Computed values

* ordered Hg0.125Cd0.875Te (F-43m, No. 216): r2SCAN+rVV10 (remark: without LO-TO splitting) highest zone-center phonon 149 cm-1
* Sr3Ga3Ge2TaO14 (P321): r2SCAN (remark: without LO-TO splitting) highest zone-center phonon 831 cm-1
* Sn2WF8 (tin tungsten fluoride) (C2/m, No. 12): r2SCAN+U+rVV10 (remark: has imaginary modes; without LO-TO splitting) highest zone-center phonon 611 cm-1
* H6 Mn1 O6 Sr2 (P21/c, No. 14): r2SCAN+U (remark: without LO-TO splitting) highest zone-center phonon 3724 cm-1
* Al1 O6 Te1 Y1 (P-31c, No. 163): r2SCAN (remark: without LO-TO splitting) highest zone-center phonon 790 cm-1
* MgAlF6 (magnesium aluminum fluoride) (Fm-3m, No. 225): r2SCAN (remark: without LO-TO splitting) highest zone-center phonon 623 cm-1
* Ba4Nb2O9 (barium niobium oxide) (P-3m1, No. 164): r2SCAN (remark: has imaginary modes; without LO-TO splitting) highest zone-center phonon 818 cm-1
* Cl1 H2 O2 Tb1 (P21/m, No. 11): r2SCAN (remark: without LO-TO splitting) highest zone-center phonon 3726 cm-1
* InRh5S8 (F-43m): r2SCAN (remark: without LO-TO splitting) highest zone-center phonon 403 cm-1
* Au-Al compound Au2Al (Pnma, No. 62): r2SCAN (remark: without LO-TO splitting) highest zone-center phonon 306 cm-1
* Ba2 La1 O8 Ta1 Zn2 (P4/mmm, No. 123): r2SCAN (remark: without LO-TO splitting) highest zone-center phonon 738 cm-1
* Fe1 H6 O6 P3 (R-3, No. 148): r2SCAN+rVV10 (remark: without LO-TO splitting) highest zone-center phonon 2508 cm-1
* Cl1 H2 Lu1 O2 (P21/m, No. 11): r2SCAN+rVV10 (remark: without LO-TO splitting) highest zone-center phonon 3689 cm-1
* LiBa2GaS4 (P21/m): r2SCAN+rVV10 (remark: without LO-TO splitting) highest zone-center phonon 424 cm-1
* CrB-type MnB: r2SCAN (remark: without LO-TO splitting) highest zone-center phonon 746 cm-1
* N4 O1 Ti8 (P-4m2, No. 115): r2SCAN (remark: without LO-TO splitting) highest zone-center phonon 657 cm-1